DFT results

With TASK, we obtain for carbon substituting for oxygen near the interface of amorphous Al2O3 on amorphous InGa3Zn2O8 (within non-crystalline InGa3Zn2O8, 1.8 Å from interface no. 1) (remark: one site in one model; one charge is only metastable; the glass itself may hold the carrier; includes a wider rearrangement of the stack; an unsure charge correction; its depth differs with its charge; the same calculation in HSE06 missed its lab check) a (+6/+4) charge transition level above the a-InGa3Zn2O8 VBM of 3.05 eV.
Calculations on magnesium substituting for gallium near the interface of amorphous HfO2 on amorphous InGa3Zn2O8 (within non-crystalline InGa3Zn2O8, 2.9 Å from interface no. 1) with TASK (remark: one site in one model; involves a charge at which the stack's own anions bond to each other; the same calculation in HSE06 missed its lab check) yield a (+1/0) charge transition level above the a-InGa3Zn2O8 VBM of 0.04 eV.